Calculated properties

## La4Ag2MgGa (R-3m)
PBEsol results
density of states within about 0.2 eV of the Fermi level: 1.179 states/eV per atom

## LaYFe2CSi2 (Cm), -2.4% uniaxial strain along [010]
r²SCAN+SOC results
density of states within about 0.2 eV of the Fermi level: 0.429 states/eV per atom

## Hf2Ni3CuAl2 (P3m1), P = 3 GPa
PBEsol results
density of states within about 0.2 eV of the Fermi level: 0.466 states/eV per atom

## Ni2PdAgIn2 (Amm2)
PBEsol results
density of states within about 0.2 eV of the Fermi level: 0.511 states/eV per atom

## Ru2Al3 (I4/mmm), P = 5 GPa
r²SCAN results
density of states within about 0.2 eV of the Fermi level: 0.225 states/eV per atom

## Mn3Fe3Pt2Ni2 (P4mm), P = 1.5 GPa
PBEsol results
density of states within about 0.2 eV of the Fermi level: 0.811 states/eV per atom
spin polarisation near the Fermi level: -4.04 %
largest spin moment on one atom: 3.497 μB

## WC-type zirconium monotelluride
PBEsol results
density of states within about 0.2 eV of the Fermi level: 0.142 states/eV per atom
shear modulus (Hill average): 62.80 GPa
Young's modulus (Hill average): 157.2 GPa
elastic constant C11: 144.4 GPa
elastic constant C12: 63.03 GPa
elastic constant C13: 89.39 GPa

## Ti2ZrCo3 (P4/mmm)
HSE06 results
density of states within about 0.2 eV of the Fermi level: 0.566 states/eV per atom

## Nb3Mo3PbGe (R3), +2% uniaxial strain parallel to [0001]
OFR2 results
density of states within about 0.2 eV of the Fermi level: 0.449 states/eV per atom

## Sr3Pd (P6322)
r²SCAN+rVV10 results
remark: doubtful: the average over energy may be far from the value at the Fermi level itself, and can even change the other way
density of states within about 0.2 eV of the Fermi level: 0.570 states/eV per atom

## Ni4Ru3Al (Pmmm)
LDA results
density of states within about 0.2 eV of the Fermi level: 1.187 states/eV per atom

## MnNiS2 (P-4m2)
rMGGAC results
density of states within about 0.2 eV of the Fermi level: 0.787 states/eV per atom
mean Fermi velocity: 2.261 10⁵ m/s